EV93 gives MnPd6In [Cmcm] a magnetic moment per atom of 0.59 Bohr magnetons per atom. GGA-PBEsol gives Ag3Mn3VS8 [#166] a magnetic moment per atom of 0.77 Bohr magnetons per atom. HSE06 hybrid DFT gives NaMnO2 (sodium manganese dioxide) [#13] (+1.5% uniaxial strain along [001]) a magnetic moment per atom of 0.00 Bohr magnetons per atom. rev-vdW-DF2 gives VMo3Se7Te [#156] a magnetic moment per atom of 0.07 Bohr magnetons per atom. GGA-PBEsol gives NiTa2O6 (nickel tantalate) [#113] a magnetic moment per atom of 0.22 Bohr magnetons per atom. optPBE-vdW gives TiTaO4 [P2/c] a magnetic moment per atom of 0.17 Bohr magnetons per atom. HSE06 hybrid DFT predicts that NiBi2O6 [#136] (spins alternating (001) planes) has a magnetic moment per atom of 0.00 Bohr magnetons per atom. HSE06 hybrid DFT predicts that Co3Fe2Ni2 [#44] (at 15 GPa) has a magnetic moment per atom of 1.81 Bohr magnetons per atom. EV93 gives Y2Mn3FeSi4 [#115] (+1.5% shear strain between [001] and [110]) a magnetic moment per atom of 0.64 Bohr magnetons per atom. GGA-PBEsol gives BaVCoP2 [#119] (at 6 GPa) a magnetic moment per atom of 0.07 Bohr magnetons per atom. AM05 gives MnCu2SeO6 [#146] (on the lattice of MnCu2TeO6) a magnetic moment per atom of 0.10 Bohr magnetons per atom. sX-LDA gives HfZrVS6 [#149] a magnetic moment per atom of 0.22 Bohr magnetons per atom.